## hexagonal NbRuB (niobium ruthenium boride) [P6̄2m]
r2SCAN results
Im ε_inter at ħω = 0.5 eV: 47
Im ε_inter at ħω = 0.75 eV: 29
Im ε_inter at ħω = 1 eV: 19
Im ε_inter at ħω = 1.25 eV: 21
Im ε_inter at ħω = 1.5 eV: 23
Im ε_inter at ħω = 2 eV: 31